DFT results

crystal, symmetry, method, remark, ΔH_mix from the Fm-3m end members Pb and Zn [meV per atom]
ZnPb3, "Pm-3m, No. 221", DFT (PBEsol), doubtful: the cell and its end members may not have kept one structure, 146.9